Calculated properties

Crystal & Space group & System & Functional & Remark & EA [eV] \\
\hline
AgCuAl$_2$Se$_4$ & I-42m, No. 121 & (100) surface plane, film thickness 11.2 Å & r2SCAN & - & 4.85 \\
Cs$_2$MgI$_4$ & I4/mmm, No. 139 & (100) surface plane, film thickness 5.8 Å & PBEsol & - & 2.33 \\
Mg$_2$Cd$_2$S$_3$Se & Cm, No. 8 & (010) surface plane, film thickness 4.1 Å & r2SCAN+D3(BJ)-ATM & - & 3.32 \\
Pb$_2$FeBiO$_6$ & C2/m, No. 12 & (010) surface plane, film thickness 8.5 Å & r2SCAN & not the ground state & 4.86 \\
ScTlGeBr6 & P312 & (11-20) surface, 14.0 Å film & LDA & - & 4.00 \\
BiAs$_3$Se$_6$ & P2$_1$/m, No. 11 & (010) surface plane, film thickness 3.8 Å & LDA & - & 4.25 \\
La2Hf2O5Se2 & I4/mmm & (101) surface, 4.0 Å film & HISS+SOC & - & 2.08 \\
ordered Rb$_{0.5}$Na$_{2.5}$As & Immm, No. 71 & (010) surface plane, film thickness 4.5 Å & r2SCAN+D3(BJ) & - & 2.02 \\
PdTl$_2$Br$_2$Cl$_4$ & I4/mmm, No. 139 & (101) surface plane, film thickness 11.3 Å & PBEsol & - & 5.87 \\
ordered Cd$_{0.4}$Zn$_{0.6}$Se & I-4m2, No. 119 & (100) surface plane, film thickness 6.1 Å & PBEsol & - & 3.98 \\
TaWReS$_6$ & Cm, No. 8 & nanosheet, 2 ML & r2SCAN & doubtful & 4.52 \\
WInO$_4$ & P2$_1$/c, No. 14 & (001) surface plane, film thickness 10.6 Å & HSE06 & - & 4.38 \\
PbMn$_2$Br$_6$ & C2/m, No. 12 & nanosheet, 2 ML & r2SCAN+rVV10 & - & 3.80 \\
Mg2SeI2 & - & sheet & N12-SX & - & 3.01 \\
Li$_2$BaSrSb$_2$ & P-3m1, No. 164 & (11-20) surface plane, film thickness 7.2 Å & LDA & - & 3.06 \\
MgBiO$_3$ & R-3, No. 148 & (11-20) surface plane, film thickness 5.6 Å & r2SCAN & - & 4.94 \\